Simulation summary

r²SCAN on HSE06 geometries predicts that the complex formed by manganese at the gallium position and scandium at the gallium position in wurtzite GaN [P63mc] (charge +1, spin 3/2, about Cs symmetry, nucleus: Ga with 4 N at 1.92 to 1.97 Å, 3.24 Å from the atom with the most spin, mean of 2 alike) has a quadrupole coupling eQVzz/h of ⁶⁹Ga of 15.4 MHz and a net spin on the atom (in its Voronoi cell) of 0.013 electrons.